Relaxed structures from a DFT study of C on Sn's site in Zn2SnO4 (P4122)

They can include metastable forms and reference structures, such as a clean host or a free molecule. Learned potentials proposed many of the starting structures, and made any amorphous part.

A periodic cell (CO64Sn15Zn32), relaxed in r2SCAN with forces of up to 0.16 eV/Å left:
112
Lattice="6.133 6.133 -8.6148 6.133 -6.133 -8.6148 -6.133 6.133 -8.6148" pbc="T T T"
O 6.097 4.59 -23.667
Zn 4.748 6.15 -23.679
O 4.576 3.18 -21.609
O 4.565 6.048 -21.584
Sn 3.078 4.663 -21.495
Zn 6.151 4.772 -21.531
O 7.733 3.213 -21.448
Zn 4.572 7.667 -20.465
O 6.225 4.592 -19.453
Sn 7.594 3.093 -19.372
O 2.973 4.524 -19.429
O 6.233 1.573 -19.328
O 9.086 1.588 -19.297
O 2.922 7.706 -19.293
Sn 1.456 3.124 -19.225
O 3.03 1.3 -19.004
Zn 4.637 4.581 -18.255
C 3.085 0.516 -17.939
O 7.668 0.114 -17.277
O 1.413 3.02 -17.264
O 7.762 2.954 -17.319
O 1.546 6.227 -17.283
O 1.592 9.098 -17.319
O 10.787 0.116 -17.181
Sn 9.22 1.449 -17.225
Zn 0.097 1.537 -17.157
Zn 6.067 1.541 -17.246
O 4.723 3.005 -17.193
O 4.575 6.236 -17.166
Sn 3.059 7.568 -17.217
Zn 1.519 4.589 -16.148
Zn 7.637 4.571 -16.147
O 6.036 1.536 -15.182
O 9.336 1.563 -15.151
Sn 4.553 3.031 -15.212
O 3.212 7.747 -15.154
O -0.058 1.563 -15.104
Sn -1.441 3.069 -15.059
Zn -1.398 6.15 -15.066
Zn 4.771 6.13 -15.071
O -0.054 7.711 -15.117
Sn -1.421 9.21 -15.071
O 9.334 -1.587 -14.967
O 3.221 -1.548 -14.978
O 6.028 -1.492 -15.045
Zn 4.626 0.102 -14.991
O 3.242 1.52 -15.028
O 6.021 4.535 -15.04
O -0.097 4.594 -14.985
O 3.165 4.615 -14.998
Zn 7.635 1.522 -14.044
Zn 1.619 1.574 -14.022
Zn 1.575 7.695 -13.991
O 4.575 -2.907 -13.005
O -1.596 3.196 -12.993
O 4.545 3.225 -13.04
Zn 6.104 4.633 -13.017
O 4.592 6.082 -12.956
Sn 3.074 -1.417 -12.892
Zn 6.135 -1.376 -12.907
O 1.57 -0.054 -12.854
O 4.584 -0.072 -12.901
O 7.713 -0.089 -12.864
O 7.686 3.174 -12.853
Sn 3.076 4.71 -12.932
Zn 0.008 4.767 -12.926
O -1.599 6.067 -12.948
O 1.572 6.09 -12.852
O 1.57 3.234 -12.825
O 7.779 -3.008 -12.706
Zn 4.554 1.601 -11.876
Zn -1.458 7.669 -11.85
O -3.227 4.509 -10.89
O 2.951 -1.564 -10.832
O 6.193 -1.537 -10.828
Zn 1.382 0.027 -10.764
Zn 7.491 0.023 -10.769
Sn 1.451 3.076 -10.772
Sn 7.552 3.052 -10.78
O 6.163 4.541 -10.809
O 0.074 4.584 -10.824
O 2.93 4.582 -10.841
Zn 1.409 6.148 -10.75
O 6.207 -4.521 -10.685
O 0.052 1.597 -10.707
O 2.929 1.595 -10.671
O 6.17 1.579 -10.712
Zn -1.555 4.37 -9.842
Zn 4.591 -1.535 -9.669
Zn 4.553 4.599 -9.66
O -1.922 6.209 -8.902
O -4.175 6.224 -8.832
O 1.563 0.078 -8.655
O 1.575 2.96 -8.693
Zn 0.006 1.391 -8.608
Zn 6.119 1.394 -8.611
Sn 3.058 1.456 -8.601
O 4.543 -3.175 -8.505
O 4.558 0.085 -8.543
O -1.585 2.939 -8.524
O 4.552 2.946 -8.518
Zn -4.515 4.544 -7.498
Zn 1.539 4.627 -7.534
O -0.052 1.599 -6.505
O 3.206 1.59 -6.529
Sn -1.425 3.096 -6.455
O 3.182 -1.578 -6.375
Zn 1.559 1.575 -5.375
Sn 3.042 -1.459 -4.323
O 1.539 -0.082 -4.288
Zn -1.557 1.585 -3.239
Zn 1.114 0.019 -2.344

A periodic cell (CO64Sn15Zn32, charge +2), relaxed in r2SCAN with forces of up to 0.28 eV/Å left:
112
Lattice="6.133 6.133 -8.6148 6.133 -6.133 -8.6148 -6.133 6.133 -8.6148" pbc="T T T"
Zn 4.772 6.131 -23.68
O 4.57 3.191 -21.613
O 4.573 6.06 -21.616
Zn 6.132 4.742 -21.507
O 7.713 3.205 -21.397
Zn 4.572 7.67 -20.475
O 2.975 4.619 -19.525
O 6.187 4.555 -19.385
O 9.084 1.57 -19.28
Sn 1.602 3.109 -19.259
Sn 7.584 3.073 -19.329
O 2.926 7.736 -19.306
O 6.172 1.582 -19.229
O 3.05 1.354 -19.071
Zn 4.563 4.759 -18.351
C 3.097 0.586 -17.98
O 1.983 0.201 -17.457
O 7.697 0.041 -17.275
O 7.715 2.891 -17.287
O 1.566 6.276 -17.286
O 1.589 9.131 -17.342
O 10.754 0.043 -17.18
Zn 0.047 1.321 -17.189
Zn 6.122 1.295 -17.239
Sn 9.221 1.411 -17.223
O 2.281 3.249 -17.231
O 3.774 3.236 -17.216
O 4.558 6.279 -17.152
Sn 3.062 7.638 -17.219
Zn 7.643 4.548 -16.161
Zn 1.575 4.789 -16.039
Zn 1.614 10.589 -16.041
O 5.95 1.586 -15.316
O 9.345 1.545 -15.164
O 0.009 1.567 -15.212
O 5.93 4.473 -15.164
Sn -1.424 3.05 -15.096
Sn 4.446 3.035 -15.141
Zn -1.378 6.138 -15.081
Zn 4.745 6.153 -15.055
O -0.034 7.701 -15.111
O 3.2 7.775 -15.142
Sn -1.418 9.185 -15.076
O 6.018 -1.476 -15.026
O 3.215 1.488 -14.989
O -0.065 4.567 -15.033
O -0.04 10.708 -15.04
O 3.212 -1.548 -14.935
Zn 4.615 0.082 -14.927
O 3.168 4.681 -14.898
Zn 7.616 1.533 -14.089
Zn 1.593 1.55 -13.964
Zn 1.578 7.701 -13.963
Zn 6.109 4.619 -13.078
O 4.592 -2.914 -12.955
Sn 9.189 -1.432 -12.959
O -1.571 3.182 -13.034
O 4.545 3.223 -13.023
O -1.577 6.047 -12.976
O 4.593 -0.094 -12.855
O 7.667 -0.077 -12.913
O 7.669 3.176 -12.899
Zn 0.023 4.736 -12.936
O 4.632 6.091 -12.908
Sn 3.068 -1.43 -12.848
Zn 6.131 -1.416 -12.842
O 1.548 -0.08 -12.813
O 1.577 3.236 -12.813
Sn 3.092 4.74 -12.849
O 1.565 6.1 -12.816
O 7.78 -3.008 -12.724
Zn -1.426 7.658 -11.902
Zn 4.552 1.594 -11.844
O -3.25 4.542 -10.928
O 2.939 -1.588 -10.79
Zn 7.516 0.03 -10.78
Sn 1.429 3.054 -10.756
Sn 7.544 3.059 -10.81
O 6.153 4.542 -10.822
O 0.062 4.576 -10.821
O 2.916 4.558 -10.803
Zn 1.394 6.129 -10.752
O 6.288 -1.608 -10.696
Zn 1.357 0.009 -10.732
O 0.032 1.577 -10.698
O 2.918 1.576 -10.669
O 6.186 1.566 -10.722
O 6.323 -4.496 -10.551
Zn -1.585 4.373 -9.865
Zn 4.599 -1.557 -9.655
Zn 4.553 4.531 -9.662
O -1.906 6.276 -8.957
O 1.564 2.922 -8.68
O 1.55 0.058 -8.64
Zn 0.01 1.406 -8.584
Sn 3.056 1.422 -8.6
Zn 6.112 1.399 -8.626
O 4.606 -3.238 -8.538
O 4.568 0.063 -8.547
O 4.56 2.905 -8.52
O -1.591 2.986 -8.505
Zn 1.525 4.559 -7.522
O -0.068 1.595 -6.486
O 3.214 1.57 -6.529
O 3.196 -1.604 -6.415
Sn -1.425 3.103 -6.428
O 3.203 4.527 -6.389
Zn 1.568 1.566 -5.399
Sn 3.056 -1.475 -4.367
O 1.53 -0.108 -4.338
Zn -1.537 1.588 -3.192
Zn 1.128 -0.012 -2.397

A periodic cell (CO64Sn15Zn32, charge +4, atomic moments summing to 1.7 μB), relaxed in r2SCAN with forces of up to 0.33 eV/Å left:
112
Lattice="6.133 6.133 -8.6148 6.133 -6.133 -8.6148 -6.133 6.133 -8.6148" pbc="T T T"
Zn 4.776 6.14 -23.697
O 6.043 4.557 -23.625
O 4.535 3.216 -21.62
O 4.573 6.075 -21.619
Zn 6.14 4.748 -21.536
O 7.715 3.168 -21.414
Zn 4.575 7.689 -20.506
O 2.891 4.629 -19.533
O 6.208 4.55 -19.461
Sn 7.59 3.055 -19.354
O 9.093 1.563 -19.283
O 2.935 7.751 -19.308
O 6.191 1.545 -19.212
O 3.213 1.937 -18.964
Zn 4.593 4.935 -18.569
C 3.265 2.564 -17.823
O 2.129 3.035 -17.386
O 7.683 0.058 -17.262
O 4.383 2.826 -17.254
O 7.729 2.916 -17.295
O 1.551 6.197 -17.306
O 1.561 9.054 -17.331
O 10.751 0.052 -17.182
Sn 9.216 1.406 -17.226
Zn 6.243 1.469 -17.179
O 4.538 6.208 -17.172
Sn 3.04 7.571 -17.224
Zn 7.652 4.577 -16.156
Zn 1.586 4.772 -16.01
Zn 1.544 10.304 -15.871
O 6.004 1.54 -15.238
O 0.029 1.582 -15.248
O 9.367 1.567 -15.165
O 3.184 7.703 -15.151
O 5.949 -1.478 -15.091
O 3.248 1.493 -15.055
Sn -1.42 3.072 -15.083
O 5.988 4.473 -15.084
Zn -1.378 6.144 -15.079
Zn 4.751 6.101 -15.072
O -0.051 7.716 -15.117
Sn -1.476 9.177 -15.08
Zn 4.595 0.053 -14.953
Sn 4.577 3 -15.007
O -0.057 4.573 -15.025
O 3.185 -1.63 -14.911
O 3.201 4.565 -14.944
Zn 7.668 1.568 -14.057
Zn 1.614 1.533 -13.983
Zn 1.553 7.659 -13.965
O 4.605 -2.937 -12.96
Sn 9.183 -1.398 -12.992
Zn 6.111 -1.333 -12.965
O -1.579 3.214 -13.021
O 4.559 3.214 -12.95
Zn 6.119 4.697 -12.979
O -1.576 6.071 -12.956
O 7.704 -2.943 -12.865
O 1.564 -0.088 -12.852
O 4.551 -0.071 -12.911
O 7.664 -0.049 -12.918
O 7.68 3.209 -12.874
Zn 0.01 4.741 -12.926
Sn 3.07 4.704 -12.857
O 4.598 6.06 -12.945
Sn 3.066 -1.461 -12.842
O 1.572 3.209 -12.823
O 1.56 6.068 -12.822
Zn -1.358 7.705 -11.935
Zn 4.533 7.67 -11.867
Zn 4.53 1.565 -11.804
Sn 7.522 -2.982 -10.861
O -3.27 4.602 -10.895
O 2.917 -1.589 -10.803
O 6.16 -1.558 -10.789
Zn 1.381 0.016 -10.768
Zn 7.486 0.032 -10.806
Sn 1.426 3.043 -10.761
Sn 7.525 3.039 -10.805
O 0.04 4.558 -10.814
O 2.902 4.554 -10.805
O 6.191 4.57 -10.773
O 0.016 1.565 -10.706
O 2.898 1.56 -10.668
O 6.173 1.552 -10.718
Zn 1.388 6.104 -10.729
O 6.41 -4.621 -10.532
Zn -1.6 4.207 -9.949
Zn 4.547 4.531 -9.663
Zn 4.535 -1.529 -9.647
O 1.532 0.053 -8.661
O 1.543 2.914 -8.688
Zn 6.067 -4.691 -8.603
Zn -0.004 1.388 -8.602
Sn 3.04 1.421 -8.602
Zn 6.098 1.376 -8.623
O -3.738 5.911 -8.57
O -2.478 5.886 -8.605
O 4.593 -3.218 -8.544
O 4.554 0.067 -8.541
O -1.615 2.925 -8.514
O 4.541 2.903 -8.522
Zn 1.506 4.556 -7.541
O -0.084 1.552 -6.513
O 3.195 1.552 -6.533
O 3.202 -1.585 -6.412
Sn -1.442 3.043 -6.429
O 3.183 4.55 -6.411
Zn 1.552 1.542 -5.435
Sn 3.051 -1.44 -4.374
O 1.555 -0.051 -4.269
Zn 1.337 -0.079 -2.279

A periodic cell (CO64Sn15Zn32, charge +1, atomic moments summing to 0.9 μB), relaxed in r2SCAN with forces of up to 0.20 eV/Å left:
112
Lattice="6.133 6.133 -8.6148 6.133 -6.133 -8.6148 -6.133 6.133 -8.6148" pbc="T T T"
O 6.098 4.595 -23.668
Zn 4.746 6.147 -23.68
O 4.577 3.184 -21.603
O 4.563 6.05 -21.585
Sn 3.076 4.662 -21.502
Zn 6.144 4.771 -21.532
O 7.728 3.219 -21.448
Zn 4.571 7.669 -20.464
Sn 7.605 3.093 -19.376
O 2.979 4.513 -19.426
O 6.221 4.588 -19.441
O 6.223 1.581 -19.305
O 9.082 1.588 -19.295
O 2.922 7.697 -19.294
Sn 1.452 3.12 -19.226
O 3.037 1.305 -19.002
Zn 4.631 4.589 -18.265
C 3.092 0.518 -17.942
O 7.652 0.127 -17.272
Zn 6.083 1.525 -17.255
O 1.437 3.009 -17.259
O 7.737 2.951 -17.317
O 1.548 6.223 -17.283
O 1.592 9.095 -17.321
O 10.784 0.123 -17.183
Zn 0.086 1.544 -17.168
Sn 9.219 1.455 -17.229
O 4.691 2.977 -17.184
O 4.573 6.224 -17.157
Sn 3.059 7.568 -17.218
Zn 7.663 4.584 -16.156
Zn 1.506 4.595 -16.15
O 6.016 1.528 -15.209
O 9.332 1.563 -15.155
Sn 4.577 3.059 -15.167
O 3.211 7.747 -15.153
O -0.047 1.566 -15.118
Sn -1.444 3.072 -15.059
O 6.031 4.535 -15.051
Zn 4.773 6.143 -15.064
Zn -1.398 6.153 -15.066
O -0.056 7.716 -15.117
Sn -1.423 9.217 -15.065
O 9.331 -1.581 -14.97
O 3.225 -1.53 -14.983
O 6.02 -1.48 -15.05
Zn 4.637 0.07 -15.009
O 3.252 1.513 -15.035
O -0.096 4.592 -14.982
O 3.165 4.596 -14.997
Zn 7.646 1.514 -14.039
Zn 1.599 1.566 -14.014
Zn 1.568 7.701 -13.997
O 4.576 -2.906 -13.006
O -1.594 3.194 -12.997
O 4.546 3.217 -13.041
Zn 6.11 4.642 -13.006
O 4.593 6.079 -12.96
Sn 3.077 -1.422 -12.892
Zn 6.13 -1.387 -12.894
O 1.571 -0.052 -12.859
O 4.577 -0.057 -12.928
O 7.704 -0.094 -12.867
O 7.676 3.169 -12.86
Sn 3.072 4.717 -12.924
Zn 0.005 4.768 -12.924
O -1.601 6.066 -12.949
O 1.57 6.097 -12.853
O 1.579 3.226 -12.833
O 7.772 -3.004 -12.704
Zn 4.562 1.595 -11.852
Zn -1.456 7.667 -11.859
O -3.226 4.509 -10.891
O 2.95 -1.558 -10.833
O 6.193 -1.538 -10.823
Zn 1.385 0.03 -10.763
Zn 7.492 0.021 -10.766
Sn 7.558 3.05 -10.781
Sn 1.451 3.08 -10.772
O 6.16 4.535 -10.814
O 0.076 4.586 -10.828
O 2.928 4.588 -10.84
Zn 1.411 6.148 -10.76
O 6.206 -4.527 -10.673
O 0.053 1.596 -10.708
O 2.929 1.597 -10.673
O 6.174 1.576 -10.709
Zn -1.554 4.364 -9.845
Zn 4.592 -1.528 -9.664
Zn 4.555 4.598 -9.658
O -1.913 6.215 -8.9
O -4.168 6.229 -8.832
O 1.564 0.082 -8.659
O 1.576 2.963 -8.694
Zn 0.005 1.391 -8.61
Zn 6.121 1.394 -8.607
Sn 3.058 1.459 -8.6
O 4.541 -3.174 -8.504
O 4.558 0.088 -8.541
O -1.583 2.935 -8.523
O 4.552 2.95 -8.515
Zn -4.518 4.534 -7.502
Zn 1.543 4.62 -7.536
O -0.047 1.603 -6.504
O 3.208 1.594 -6.529
Sn -1.427 3.092 -6.456
O 3.182 -1.577 -6.374
Zn 1.566 1.575 -5.375
Sn 3.04 -1.462 -4.322
O 1.536 -0.083 -4.285
Zn -1.558 1.585 -3.237
Zn 1.115 0.012 -2.336

A periodic cell (CO64Sn15Zn32, charge +3, atomic moments summing to 0.9 μB), relaxed in r2SCAN with forces of up to 0.22 eV/Å left:
112
Lattice="6.133 6.133 -8.6148 6.133 -6.133 -8.6148 -6.133 6.133 -8.6148" pbc="T T T"
Zn 4.781 6.137 -23.699
O 4.547 3.215 -21.627
Zn 6.151 4.744 -21.551
O 4.578 6.075 -21.616
O 7.716 3.165 -21.407
Zn 4.566 7.698 -20.492
O 2.891 4.624 -19.541
O 6.207 4.551 -19.459
Sn 7.586 3.055 -19.352
O 9.093 1.567 -19.28
O 2.924 7.708 -19.308
O 6.19 1.546 -19.217
O 3.209 1.946 -18.985
Zn 4.586 4.94 -18.575
C 3.259 2.555 -17.834
O 2.121 3.029 -17.401
O 7.677 0.059 -17.261
O 4.373 2.813 -17.258
O 7.725 2.917 -17.293
O 1.557 6.194 -17.297
O 1.561 9.053 -17.334
O 10.752 0.053 -17.188
Sn 9.214 1.401 -17.225
Zn 6.22 1.466 -17.186
O 4.537 6.207 -17.173
Sn 3.041 7.583 -17.22
Zn 7.64 4.576 -16.147
Zn 1.594 4.763 -16.006
Zn 1.57 10.494 -15.997
O 5.985 1.525 -15.25
O 0.018 1.578 -15.251
O 9.359 1.568 -15.169
O 5.951 -1.49 -15.096
Zn 4.494 0.03 -15.067
Sn -1.42 3.069 -15.086
O 5.988 4.468 -15.062
Zn -1.376 6.141 -15.073
Zn 4.75 6.095 -15.066
O -0.05 7.702 -15.114
O 3.2 7.683 -15.146
Sn -1.45 9.182 -15.086
O 3.213 1.541 -15.045
Sn 4.571 2.987 -14.985
O -0.057 4.569 -15.03
O -0.071 10.695 -15.031
O 3.206 4.573 -14.935
Zn 7.642 1.561 -14.078
Zn 1.604 1.544 -13.98
Zn 1.564 7.669 -13.976
O 4.613 -2.94 -12.951
Sn 9.188 -1.402 -12.996
Zn 6.106 -1.296 -13.002
O -1.576 3.204 -13.033
O -1.574 6.066 -12.955
O 7.715 -2.945 -12.877
O 1.562 -0.087 -12.85
O 4.541 -0.066 -12.93
O 7.674 -0.049 -12.929
O 4.563 3.225 -12.93
O 7.671 3.196 -12.887
Zn 0.002 4.736 -12.917
Sn 3.068 4.703 -12.854
Zn 6.129 4.732 -12.929
O 4.593 6.065 -12.928
Sn 3.072 -1.458 -12.849
O 1.56 3.219 -12.809
O 1.557 6.069 -12.822
Zn -1.367 7.702 -11.932
Zn 4.523 1.553 -11.818
Zn 4.563 7.674 -11.843
Sn 7.515 -2.992 -10.878
O -3.236 4.521 -10.922
O 2.914 -1.588 -10.802
O 6.161 -1.556 -10.793
Zn 1.38 0.018 -10.77
Zn 7.491 0.021 -10.803
Sn 1.412 3.049 -10.752
Sn 7.536 3.022 -10.811
O 0.032 4.565 -10.79
O 2.903 4.555 -10.798
O 6.225 4.579 -10.758
O 6.169 1.543 -10.722
O 0.017 1.559 -10.703
O 2.894 1.564 -10.664
Zn 1.383 6.104 -10.73
O 6.4 -4.624 -10.542
Zn -1.608 4.34 -9.844
Zn 4.538 -1.527 -9.652
Zn 4.566 4.532 -9.677
O 1.533 0.052 -8.656
O 1.546 2.913 -8.681
O -3.821 5.872 -8.669
Zn 6.077 -4.693 -8.607
Zn -0.008 1.388 -8.595
Sn 3.04 1.421 -8.6
Zn 6.109 1.376 -8.62
O -2.472 5.846 -8.615
O 4.587 -3.215 -8.546
O 4.555 0.067 -8.54
O -1.603 2.919 -8.506
O 4.545 2.902 -8.528
Zn 1.5 4.557 -7.534
O -0.075 1.537 -6.499
O 3.203 1.557 -6.533
O 3.197 -1.584 -6.406
Sn -1.436 3.036 -6.421
O 3.194 4.549 -6.418
O -2.956 4.471 -6.282
Zn 1.561 1.518 -5.416
Sn 3.05 -1.45 -4.362
O 1.577 -0.043 -4.203
Zn 1.445 -0.092 -2.129

A periodic cell (CO160Sn39Zn80), relaxed in r2SCAN with forces of up to 0.14 eV/Å left:
280
Lattice="6.133 12.266 -8.6148 6.133 12.266 8.6148 12.266 -6.133 -8.6148" pbc="T T T"
Zn 17.042 6.144 -15.08
O 18.353 7.697 -15.108
O 16.841 3.207 -13.019
O 16.84 6.065 -12.982
O 16.809 9.333 -12.998
Sn 15.338 4.694 -12.935
O 13.836 6.067 -12.878
Zn 18.402 10.894 -12.914
O 13.848 9.328 -12.846
O 19.955 9.347 -12.829
Zn 16.854 7.686 -11.852
O 15.193 4.555 -10.865
O 15.188 10.69 -10.851
Zn 13.637 0.016 -10.78
Sn 13.697 3.067 -10.781
O 12.325 4.572 -10.834
Zn 13.646 6.128 -10.776
Sn 13.72 9.184 -10.779
Sn 19.829 9.2 -10.77
O 12.34 10.685 -10.845
O 18.452 10.7 -10.811
Zn 19.779 12.26 -10.766
O 12.318 1.577 -10.73
O 15.191 1.577 -10.707
O 12.323 7.701 -10.716
O 15.201 7.699 -10.686
O 18.454 7.696 -10.705
O 18.462 13.828 -10.71
O 21.332 13.839 -10.672
Sn 13.709 -3.011 -10.62
Zn 10.714 10.476 -9.85
Zn 10.703 4.569 -9.708
Zn 16.835 4.579 -9.7
Zn 16.837 10.711 -9.694
O 10.347 12.319 -8.911
O 8.092 12.336 -8.844
O 13.681 -3.122 -8.662
O 13.822 0.076 -8.692
O 13.844 2.936 -8.713
O 13.838 6.19 -8.673
O 7.73 9.066 -8.709
O 13.842 9.069 -8.702
O 19.957 12.318 -8.654
O 13.751 12.367 -8.679
O 19.982 15.189 -8.692
O 10.699 0.064 -8.561
Zn 12.264 1.381 -8.622
Sn 15.329 1.432 -8.632
O 10.706 6.182 -8.564
O 16.831 6.191 -8.56
Sn 9.196 7.535 -8.615
Zn 12.276 7.496 -8.615
Zn 18.4 7.506 -8.612
Sn 15.334 7.568 -8.614
O 16.808 12.317 -8.551
Zn 18.388 13.637 -8.615
Sn 15.307 13.695 -8.607
Sn 21.459 13.689 -8.605
Zn 12.183 13.799 -8.643
Zn 12.379 -4.601 -8.538
O 10.686 2.928 -8.54
O 10.683 9.038 -8.537
O 16.821 9.061 -8.531
O 16.831 15.175 -8.532
Zn 13.8 -1.551 -7.543
Zn 7.683 4.557 -7.54
Zn 13.828 4.568 -7.545
Zn 7.749 10.652 -7.509
Zn 13.787 10.75 -7.549
Zn 19.958 10.696 -7.531
Zn 19.957 16.834 -7.54
O 9.342 1.579 -6.551
O 15.456 1.58 -6.56
O 9.345 7.723 -6.554
O 12.171 13.794 -6.57
Sn 10.708 15.289 -6.575
O 9.356 -4.567 -6.55
Zn 10.887 0.006 -6.46
O 12.21 1.571 -6.519
Sn 10.839 3.07 -6.472
Zn 10.902 6.14 -6.462
Zn 17.023 6.127 -6.461
O 6.08 7.69 -6.519
O 12.214 7.716 -6.524
O 15.475 7.702 -6.542
O 18.338 7.699 -6.504
Sn 4.716 9.198 -6.468
Sn 10.84 9.214 -6.463
Sn 16.958 9.201 -6.465
O 6.105 10.707 -6.456
O 12.134 10.773 -6.461
Zn 17.018 12.26 -6.457
O 15.46 13.834 -6.543
O 18.339 13.82 -6.509
O 21.613 13.837 -6.537
Sn 16.958 15.321 -6.465
Zn 17.012 18.38 -6.468
Sn 10.837 -3.059 -6.449
O 9.325 -1.581 -6.373
O 12.188 -1.548 -6.379
O 9.343 4.558 -6.389
O 12.214 4.572 -6.413
O 15.474 4.558 -6.373
O 9.343 10.694 -6.368
O 15.452 10.682 -6.388
O 18.348 10.684 -6.383
Zn 10.753 12.359 -6.376
O 9.381 13.779 -6.414
O 12.163 16.796 -6.402
O 15.462 16.812 -6.387
O 18.34 16.821 -6.414
O 21.628 16.825 -6.394
Zn 7.703 1.549 -5.395
Zn 13.827 1.547 -5.388
Zn 7.701 7.683 -5.391
Zn 13.829 7.685 -5.388
Zn 7.762 13.828 -5.403
Zn 13.765 13.82 -5.429
Zn 19.959 13.797 -5.383
Zn 19.97 19.947 -5.4
O 10.694 -0.057 -4.355
O 4.563 3.155 -4.371
O 10.704 3.208 -4.401
O 16.823 3.188 -4.398
O 4.566 6.047 -4.355
O 10.72 6.076 -4.374
O 10.691 9.333 -4.397
O 16.817 9.338 -4.396
O 16.832 12.201 -4.369
O 10.682 15.483 -4.416
O 16.823 15.468 -4.397
O 10.692 18.337 -4.364
O 16.824 18.321 -4.369
Zn 6.146 -1.394 -4.329
Sn 9.2 -1.432 -4.308
O 7.692 -0.065 -4.254
Zn 6.152 4.749 -4.309
Sn 9.217 4.702 -4.318
Zn 12.281 4.747 -4.308
Sn 15.345 4.695 -4.303
O 7.718 6.073 -4.267
O 13.848 6.072 -4.253
O 16.867 6.055 -4.343
Sn 9.2 10.826 -4.278
Sn 15.324 10.841 -4.317
Zn 6.141 10.889 -4.31
Zn 12.267 10.896 -4.322
Zn 18.399 10.864 -4.293
O 10.707 12.173 -4.281
O 13.823 12.208 -4.266
Sn 15.316 16.947 -4.32
Sn 9.198 16.952 -4.312
Zn 12.238 16.964 -4.349
Zn 18.398 17.014 -4.318
O 13.815 18.317 -4.26
O 13.836 -0.054 -4.241
O 7.735 3.197 -4.235
O 13.857 3.201 -4.218
O 7.714 9.33 -4.228
O 13.834 9.34 -4.234
O 7.693 12.189 -4.24
O 19.978 12.167 -4.25
O 13.845 15.445 -4.232
O 19.987 15.462 -4.238
Zn 10.694 13.857 -3.26
Zn 4.68 1.517 -3.248
Zn 10.718 1.563 -3.236
Zn 4.58 7.682 -3.24
Zn 10.72 7.689 -3.235
Zn 16.841 7.704 -3.247
Zn 16.833 13.822 -3.242
Zn 10.698 19.929 -3.23
Zn 16.842 19.923 -3.241
O 9.096 4.56 -2.252
Sn 7.602 3.079 -2.161
O 2.971 4.511 -2.204
O 6.228 4.574 -2.243
O 12.341 4.563 -2.205
O 15.205 4.551 -2.23
Zn 7.528 6.132 -2.158
Zn 13.658 6.128 -2.152
Sn 7.561 9.189 -2.152
Sn 13.704 9.194 -2.155
O 6.19 10.691 -2.204
O 9.054 10.667 -2.216
O 12.33 10.685 -2.202
O 15.193 10.684 -2.247
O 18.447 10.724 -2.234
Zn 7.505 12.262 -2.155
Zn 13.629 12.261 -2.162
Sn 13.689 15.316 -2.165
O 9.055 16.824 -2.229
O 12.317 16.817 -2.212
O 15.186 16.81 -2.245
Zn 13.626 18.372 -2.169
Sn 13.691 21.429 -2.168
Zn 7.528 0 -2.145
O 6.232 1.565 -2.11
O 9.076 1.57 -2.071
Sn 13.706 3.057 -2.149
O 6.195 7.689 -2.11
O 9.067 7.703 -2.077
O 12.338 7.686 -2.102
O 15.212 7.709 -2.079
O 18.467 7.736 -2.08
O 9.053 13.843 -2.068
O 12.312 13.824 -2.102
O 15.189 13.834 -2.075
O 12.318 19.945 -2.091
O 15.194 19.953 -2.071
O 3.031 1.278 -1.785
Zn 10.723 4.558 -1.069
Zn 10.712 10.702 -1.081
Zn 16.84 10.722 -1.085
Zn 10.702 16.833 -1.084
Zn 4.642 4.56 -1.037
Zn 16.824 4.583 -1.036
C 3.089 0.494 -0.722
O 7.758 2.958 -0.103
O 7.706 6.183 -0.056
O 13.885 6.186 -0.056
O 7.711 9.042 -0.084
O 13.854 9.041 -0.086
O 7.697 12.32 -0.052
O 13.829 12.318 -0.056
O 7.707 15.187 -0.078
O 13.838 15.185 -0.088
O 13.823 18.445 -0.054
O 4.722 2.999 0.047
O 4.571 6.216 0.041
O 10.719 6.185 0.05
O 16.954 6.245 0.034
Zn 6.138 7.5 -0.003
Sn 9.208 7.549 -0.008
Zn 12.291 7.494 0.001
Sn 15.381 7.569 -0.011
Zn 12.263 13.636 -0.006
Sn 9.2 13.693 -0.004
Sn 15.329 13.695 -0.007
Zn 12.26 19.755 0.002
O 10.692 9.047 0.078
O 4.545 9.066 0.069
O 16.802 9.095 0.096
O 10.698 12.316 0.055
O 10.684 15.187 0.093
O 10.691 18.444 0.068
O 10.691 21.318 0.084
Zn 7.633 4.567 1.093
Zn 7.685 10.693 1.057
Zn 13.823 10.693 1.063
Zn 4.747 6.102 2.141
O 6.06 7.689 2.092
O 9.337 7.696 2.065
O 12.212 7.679 2.097
Sn 4.681 9.182 2.136
Sn 10.837 9.176 2.143
Zn 10.883 12.247 2.143
O 9.336 13.823 2.073
O 12.204 13.813 2.106
O 3.164 4.589 2.231
O 6.064 10.681 2.182
O 9.335 10.667 2.226
O 12.202 10.684 2.202
Sn 10.832 15.312 2.162
O 12.201 16.817 2.217
Zn 10.876 18.384 2.168
O 9.326 16.782 2.273
Zn 7.677 7.651 3.209
Zn 7.693 13.827 3.227
O 10.686 9.314 4.215
Zn 6.126 10.792 4.247
Sn 9.191 10.797 4.284
O 7.69 12.178 4.335
O 10.685 12.179 4.263
Sn 9.212 16.92 4.348
O 7.686 9.311 4.372
O 7.777 15.372 4.522
O 9.049 10.616 6.33
Zn 7.25 12.277 6.284
O 6.172 10.656 6.424
